According to PBE, Ru2NiAl3 (space group Pmmm) has a maximum first-shell Ru–neighbour separation r_max of 3.033 angstrom.